Computed values

Formula, Symmetry, Theory, Remark, ω_max(Γ) [cm⁻¹]
ZnO, P63mc, r2SCAN meta-GGA, without LO-TO splitting, 559
monoclinic Sr3P14, P2_1/c, r2SCAN meta-GGA, without LO-TO splitting, 473
tetragonal CuAl5Se8, P-42m, r2SCAN meta-GGA, without LO-TO splitting, 425
monoclinic Cu2ZnSiTe2Se2, C2, r2SCAN meta-GGA, without LO-TO splitting, 378